Simulation summary

HfSiO4 in I41/amd, La on Hf's site, in its lowest form at each charge by DD-r2SCAN (remark: not checked against measurements) → relaxation volume (charge -1, Fermi level at the valence band top) 18.0 Å³, relaxation volume (charge -1, Fermi level at the conduction band bottom) 14.1 Å³, slope of the formation energy with tensile biaxial strain in the (001) plane (charge -1, Fermi level at the valence band top) -381 meV/%, slope of the formation energy with tensile strain under uniaxial stress along [100] (charge -1, Fermi level at the valence band top) -181 meV/%
reaction Mo((CH3)3CN)2(N(CH3)2)2* → Mo(CH3C(CH2)(CH3)N)((CH3)3CN)(N(CH3)2)2* + H* on Si-terminated tetragonal MoSi2(112) by RPBE//rev-vdW-DF2 → activation barrier from the adsorbed reactant 1.78 eV, energy of the transition state relative to the gas-phase reactant 1.72 eV
Σ5 (310)[001] symmetric tilt GB in CsCl-type RuAl with Ta on Ru sites, GB solute coverage = 1.18 atoms nm⁻² by r2SCAN meta-GGA (remark: not checked against measurements) → segregation energy from the same sort of site in bulk RuAl (negative if bound) (most stable site) -1.32 eV
NH adlayer on the Sc/Si-terminated ScSi(010) surface (c < a < b), slab area 1.16 × 10⁻¹⁴ cm² per cell by r2SCAN+rVV10//rev-vdW-DF2 (remark: not checked against measurements) → mean formation energy per adsorbate (0.9 per nm², against NH3(g) and H2(g)) -0.40 eV, mean formation energy per adsorbate (3.4 per nm², against NH3(g) and H2(g)) -0.64 eV, mean formation energy per adsorbate (11.2 per nm², against NH3(g) and H2(g)) -0.63 eV
Ge in Fd-3m, interstitial H at the Lomer edge dislocation, Burgers vector 1/2⟨110⟩, line along ⟨110⟩, glide plane (001), core structure: 5/7 ring, one defect per 16.1 Å of line by r2SCAN meta-GGA (remark: the crystal between the cell's cores is strongly sheared) → distance from H to its nearest atom (in the bulk, charge +1) 1.66 Å, Löwdin charge of H (in the bulk, charge +1) -0.07 e
diamond cubic Si in Fd-3m, substitutional Se dopant, charge +1, spin 1/2, about Td symmetry, nucleus: Si with 4 Si at 2.34 to 2.36 Å, 2.34 Å from the atom with the most spin, mean of 12 alike by HSE06 hybrid DFT (remark: the isotropic part lacks core polarization) → isotropic ²⁹Si hyperfine coupling a 5.26 MHz, axial ²⁹Si hyperfine coupling b (A∥ = a + 2b) 0.23 MHz
a-In–Ga–Zn–O with cation ratio In:Ga:Zn = 2:1:1, O atom (neighbours Zn at 1.92 Å (which has 4 O), Zn at 2.08 Å (4 O), In at 2.14 Å (5 O), In at 2.15 Å (5 O); 3.33 Å from the defect) at an O vacancy (charge +2; the missing O was bonded to 3 In and 1 Zn; nearest metals Zn at 2.1 Å, In at 2.2 Å, In at 2.8 Å, In at 2.9 Å and Ga at 3.1 Å) by r2SCAN with a full core hole (remark: such values missed their lab check; a learned potential made the glass; includes a lasting rearrangement of the glass) → shift of the onset of the O K-edge absorption (relative to the same atom without the defect) 0.22 eV, shift of the centroid of the O K-edge absorption (relative to the same atom without the defect) -0.03 eV
gas-phase reaction Si(OCH3)3(CH2CH2CH3) + HOSiH2OSiH2OH → Si(OCH3)2(CH2CH2CH3)(OSiH2OSiH2OH) + CH3OH, path: proton relay through the neighboring OH; second reactant: a molecular model of a pair of neighbouring silanols; surface modeled: silica by transition-state theory with Eckart tunneling on PBE0-D3(BJ)//ωB97X-D3(BJ) (remark: not checked against measurements; the direct proton transfer may be lower) → log10 of the rate constant in cm³ molecule⁻¹ s⁻¹ (100 °C, high-pressure limit) -28.1, log10 of the rate constant in cm³ molecule⁻¹ s⁻¹ (200 °C, high-pressure limit) -26.2, log10 of the rate constant in cm³ molecule⁻¹ s⁻¹ (300 °C, high-pressure limit) -24.9, log10 of the rate constant in cm³ molecule⁻¹ s⁻¹ (400 °C, high-pressure limit) -23.9
ring-opening step cyclo[C(CH2CH3)(O)CHCCHCHCH]* -> CH3CH2C(O)CHCCHCHCH* on the Ru(0001) surface by harmonic transition-state theory on r2SCAN+rVV10//rev-vdW-DF2 (remark: the same calculation in rev-vdW-DF2 missed its lab check on barriers) → log10 of the forward rate constant in s⁻¹ (200 °C) 4.8, log10 of the forward rate constant in s⁻¹ (300 °C) 6.3, log10 of the forward rate constant in s⁻¹ (400 °C) 7.3, log10 of the backward rate constant in s⁻¹ (300 °C) -2.4
(-111) face of monoclinic-phase HfO2 hydroxylated to 2.3 terminal and 2.3 bridging OH nm⁻² with 2.3 coadsorbed H2O nm⁻², surface O atom (bonded to H and 3 Hf; donating an H bond to O; 1.5 Å below the adsorbate-free surface's top heavy atom) beside reacted acetic acid (split into C2H3O2 (on Hf) and H (on O)), areal coverage of 0.76 per square nanometer by HSE06 ΔSCF on r2SCAN+rVV10 geometries (remark: its lab check passed, but had no case like this; other products may be lower) → core-level O 1s binding energy (from the vacuum level of the adsorbate-free surface, calibrated to one measured line) 536.28 eV, core-level O 1s binding-energy shift (relative to the substrate's own line) 1.56 eV
InGaZnO4 with an amorphous structure, O atom (bonded to 2 In, 1 Ga and 1 Zn at 1.89 to 2.37 Å), quenched, defect-free, sample ID 7 by r2SCAN meta-GGA (remark: such values missed their lab check; a learned potential made the glass) → quadrupole coupling C_Q of ¹⁷O -2.61 MHz, field-gradient asymmetry η 0.65
gas-phase ion-pair formation e⁻ + AlCl(NMe3) → AlCl⁻ + NMe3⁺ + e⁻ by B2GP-PLYP-D3(BJ)//ωB97X-D3(BJ) (remark: not checked against measurements) → thermochemical threshold energy at 0 K 8.25 eV
gaseous Ru(PF3)3, name: tris(trifluorophosphine)ruthenium by ωB97M-V//ωB97X-D3(BJ) (remark: not checked against measurements; spin-contaminated) → anion vertical detachment energy 3.20 eV
NiSi (MnP-type), (111) twin boundary, As on Si site, area per solute atom of 1.14 nm² by RPBE (remark: not checked against measurements; the cut leaves faces that lie above the crystal's plain ones) → Rice-Wang change in the work of separation per solute atom (negative if embrittling) (solute at its most stable site on either fracture surface) -1.06 eV
an extra F atom in amorphous WN, mean over cells, without zero-point energy by RPBE on rescaled r2SCAN geometries (remark: not checked against measurements; a cell of the glass isn't fully settled; for H in metallic glasses such barriers are mostly above the measured ones; a learned potential made the glass) → activation energy of permeation (per atom, from F2 gas) 0.46 eV, activation energy of diffusion 2.57 eV
clean InN(11-20) surface, reaction Be (adatom) + In (top layer) → Be (top layer) + In (adatom) (an adatom's exchange into the top layer), slab model with a 1.40 nm² lateral cell by HSE06-D3(BJ)//r2SCAN+rVV10 (remark: not checked against measurements) → reaction energy -1.82 eV, reaction energy (to the product, at the best site found) -2.20 eV